r²SCAN gives a 2D sheet of vanadium(III) oxychloride (isotropic in-plane strain of -1%) a valence band maximum below the vacuum level of 5.73 eV. r2SCAN+D3(BJ) gives a 2D sheet of bismuth sulfide (at the lattice parameters of Bi2Se3) a valence band maximum below the vacuum level of 6.73 eV. revPBE predicts that a 2D sheet of HfSnSeS3 (uniaxial strain ε_yy = -1.6%, y in-plane and ⊥ shortest lattice vector) has a valence band maximum below the vacuum level of 6.26 eV. r²SCAN gives a sheet of BiSbSe2Te (+1% biaxial strain in its plane) a valence band maximum below the vacuum level of 5.91 eV. HSE06@PBE predicts that a 2D sheet of ordered Mg0.5Cd0.5Cl2 (uniaxial strain ε_yy = -2%, y in-plane and ⊥ shortest lattice vector) has a valence band maximum below the vacuum level of 8.84 eV. GGA-PBE predicts that a 2D sheet of Sn2GeS6 (at the lattice parameters of Sn2GeSe6) has a valence band maximum below the vacuum level of 6.92 eV. HSE06@PBE predicts that a 2D sheet of indium monoselenide (isotropic in-plane strain of -1.5%) has a valence band maximum below the vacuum level of 6.52 eV. PW91 gives a sheet of YI3 (on the lattice of SbI3) a valence band maximum below the vacuum level of 6.40 eV. r²SCAN predicts that a 2D sheet of ordered Sn0.5Ge0.5F4 (at the lattice parameters of TiSnF8) has a valence band maximum below the vacuum level of 11.22 eV. GGA-PBE predicts that a 2D sheet of ordered Hf0.5Zr0.5SSe has a valence band maximum below the vacuum level of 6.04 eV. GGA-PBEsol predicts that a 2D sheet of ScSbSe2Te (remark: doubtful) has a valence band maximum below the vacuum level of 5.97 eV. GGA-PBE gives a 2D sheet of InSbSTe2 (at the lattice parameters of BiSbSTe2) (remark: doubtful) a valence band maximum below the vacuum level of 4.86 eV. PBE+D3(BJ) predicts that a sheet of CuAlI4 has a valence band maximum below the vacuum level of 4.72 eV. GGA-PBE predicts that a 2D sheet of germanium monosulfide (remark: doubtful: it relaxed to a cell whose proportions differ from the given one's by over 8%) has a valence band maximum below the vacuum level of 5.21 eV. SCAN gives a 2D sheet of BiSbSe3 (isotropic in-plane strain of +2%) a valence band maximum below the vacuum level of 5.88 eV. PBE+D3(BJ) predicts that a 2D sheet of antimony telluride (isotropic in-plane strain of +1%) has a valence band maximum below the vacuum level of 4.98 eV. GGA-PBE predicts that a 2D sheet of ordered HfS1.5Se0.5 has a valence band maximum below the vacuum level of 6.02 eV. HSE06@PBE gives a 2D sheet of molybdenum disulfide (uniaxial strain ε_yy = -0.8%, y in-plane and ⊥ shortest lattice vector) a valence band maximum below the vacuum level of 6.07 eV. r²SCAN gives a 2D sheet of GeBiScTe4 (remark: doubtful) a valence band maximum below the vacuum level of 6.02 eV. LDA gives a 2D sheet of ordered W0.5Mo0.5Se2 (isotropic in-plane strain of +4.5%) a valence band maximum below the vacuum level of 5.57 eV. HSEsol predicts that a 2D sheet of ScTeCl (remark: doubtful) has a valence band maximum below the vacuum level of 4.92 eV. LDA predicts that a 2D sheet of ordered Hf0.5Ti0.5AsBr (isotropic in-plane strain of +1%) (remark: doubtful) has a valence band maximum below the vacuum level of 5.55 eV. LDA gives a 2D sheet of zirconium disulfide a valence band maximum below the vacuum level of 6.49 eV. LAK predicts that a sheet of PbSe (+1% biaxial strain in its plane) has a valence band maximum below the vacuum level of 4.61 eV. r²SCAN gives a 2D sheet of ordered Ge0.5Sn0.5SSe a valence band maximum below the vacuum level of 6.24 eV. GGA-PBEsol gives a sheet of PbO (on the lattice of SnO) a valence band maximum below the vacuum level of 4.97 eV. PBE+D3(BJ) predicts that a 2D sheet of BiSbTe3 (isotropic in-plane strain of -1.5%) has a valence band maximum below the vacuum level of 4.95 eV. HSE06@PBE predicts that a sheet of MoTe2 (-1.6% uniaxial strain in its plane, at right angles to a shortest lattice vector) has a valence band maximum below the vacuum level of 4.95 eV. GGA-PBEsol gives a 2D sheet of Sb2Se2Te (isotropic in-plane strain of -1.5%) (remark: doubtful) a valence band maximum below the vacuum level of 5.30 eV. SCAN predicts that a 2D sheet of GeBi2S4 (remark: doubtful) has a valence band maximum below the vacuum level of 6.32 eV. LDA predicts that a 2D sheet of ordered WS0.5Se1.5 (remark: doubtful) has a valence band maximum below the vacuum level of 5.34 eV. HSE06@PBE predicts that a 2D sheet of ZrPtS2Se2 (isotropic in-plane strain of +3.2%) (remark: doubtful) has a valence band maximum below the vacuum level of 6.46 eV.